r²SCAN run on Cs2Mg2AsSb in P4mm (remark: doubtful) finished: mean lattice thermal conductivity at 300 K = 1.802 W/(m K), lattice thermal conductivity across the c axis at 300 K = 2.398 W/(m K), lattice thermal conductivity along the c axis at 300 K = 0.610 W/(m K), mean lattice thermal conductivity at 300 K with a single isotope of each element = 1.820 W/(m K)
HSE06 run on Li2AgAsS4 in I-42m, +3% biaxial strain in the (100) plane finished: computed smallest direct gap = 2.844 eV